First-principles data

| Compound | Symmetry | Case | Theory | Remark | Result |
|---|---|---|---|---|---|
| Al5Sb3As2 | Cm | +2.25% biaxial strain in the (001) plane, other dimensions held | SevenNet-0 (machine-learned potential) | - | lowest zone-center optical phonon frequency (negative if imaginary) 66.50 cm⁻¹ |
| ordered In0.25Ga0.75As | #156 | - | DFT (r2SCAN) | - | lowest zone-center optical phonon frequency (negative if imaginary) 42.01 cm⁻¹; κ_l,avg (300 K) 19.84 W/(m K); 300 K lattice thermal conductivity (LTC) transverse to the c axis 22.08 W/(m K); c-axis phonon thermal conductivity κ_ph at T = 300 K 15.38 W/(m K); directionally averaged lattice thermal conductivity at 300 K without isotope scattering 20.11 W/(m K) |
| SrMgAg2In2 intermetallic | #164 | +1.5% shear strain between [1-100] and [0001] | DFT (r2SCAN) | - | average DOS within approximately ±0.2 eV of the Fermi level 0.395 states/eV per atom; energy relative to the unstrained structure 0.286 meV/atom; τ 0.254 GPa |
| FeNiAs | P-62m | - | DFT (PBEsol) | not the ground state | volume 11.9 A^3/atom |
| calcium scandium gold oxide Ca2ScAuO6 | #225 | - | vdW-DF3-opt1 | - | lowest zone-center optical phonon frequency (negative if imaginary) -234.8 cm⁻¹ |
| YTeBr | #59 | -1% biaxial strain in the (001) plane | r2SCAN+D3(BJ) | - | energy relative to the unstrained structure 2.015 meV/atom; mean in-plane stress σ_∥ (positive = tensile) -0.944 GPa |
| yttrium palladium silicide Y2PdSi | #38 | - | rev-vdW-DF2 | - | heat of formation -0.88 eV/atom |
| magnesium calcium oxide MgCa3O4 | #215 | - | MACE-MPA-0 (machine-learned potential) | without LO-TO splitting | top zone-centre optical mode 438 cm⁻¹ |